Calculated properties

When CoRhF6 (space group P-1) is calculated with r2SCAN+U, the formation enthalpy is -1.98 eV per atom.